Formula  Symmetry  System  Method  Remark  Relative energy vs. the C2/m ordering with 42% heteroatomic pairs [meV per atom]
ordered Mg0.75Zn0.25O  Cmmm, orthorhombic  -  GGA-PBEsol  -  0.784
Y3InN4  C2/m  C2/m order with 46% unlike pairs  HSE  doubtful: it includes the strain energy of another functional's geometry  5.896
Lu3InN4  C2/c  -  r2SCAN+rVV10  doubtful: it includes the strain energy of another functional's geometry  -0.339
ordered Ta0.75Nb0.25C  C2/c, monoclinic  -  SCAN  doubtful: it includes the strain energy of another functional's geometry  0.103
ordered Hf0.75Zr0.25N  C2/m, monoclinic  ordered C2/m structure with 46% unlike-atom pairs  PET-OMAD-S (machine-learned potential)  -  3.391
ordered Sc0.75In0.25N  C2/m, monoclinic  ordered C2/m structure with 46% unlike-atom pairs  GGA-PBEsol  -  8.472